compound & space group & system & functional & result & expt. \\
\hline
rocksaline WMgN$_2$ & - & (0001)-plane biaxial strain: -1% & MACE-MPA-0 (machine-learned potential) & volume 10 Å³/atom & - \\
Co$_2$PtCuO$_4$ & No. 13 & at a pressure of 2 GPa & MACE-MPA-0 (machine-learned potential) & volume 10 Å³/atom & - \\
V$_2$ZrN & No. 129 & - & r2SCAN+SOC & formation energy -1.0 eV/atom & - \\
ZnRu$_2$W & No. 123 & - & DFT-PBEsol & formation energy -0.1 eV/atom & - \\
Au$_3$NaGeTe$_4$ & No. 215 & - & SevenNet-0 (machine-learned potential) & volume 34 Å³/atom & - \\
NbCo2Pb & Fm-3m & - & DFT-r2SCAN & reflectance at 589 nm 61.60 %; refractive index at 589 nm 5.416; extinction coefficient at 589 nm 3.906; refractive index at 193 nm 1.653 & - \\
ordered PbMgS$_{0.5}$Se$_{1.5}$ & No. 99 & - & PET-OMAD-S (machine-learned potential) & lowest optical phonon at the zone centre (negative if imaginary) 28.21 cm⁻¹ & - \\
V5Au7 & C2/m & - & BEEF-vdW & density of states within about 0.4 eV of the Fermi level 0.988 states/eV per atom; spin polarisation near the Fermi level 15.21 %; largest spin moment on one atom 1.737 μB & - \\
MnV$_2$ & No. 164 & - & PET-OMat-S (machine-learned potential) & bulk modulus 211 GPa & - \\
wurtzite HgS & P63mc & - & DFT-PBEsol & elastic constant C44 13.05 GPa; Poisson's ratio (Hill average) 0.381; longitudinal speed of sound in a polycrystal 3.260 km/s; transverse speed of sound in a polycrystal 1.429 km/s; elastic Debye temperature 163.0 K & HgS (cinnabar, P3121): longitudinal speed of sound = 2.4 km/s, transverse speed of sound = 1.27 km/s; HgS (phase not stated): Debye temperature = 152 K (calorimetric, extrapolated to 0 K) \\
CuAuAl2Se4 & I-4 & at 4 GPa & DFT (LDA) & calculated smallest direct gap 0.697 eV & - \\
WTl$_4$O$_5$ & No. 79 & - & MGGAC & calculated band gap 2.1 eV & - \\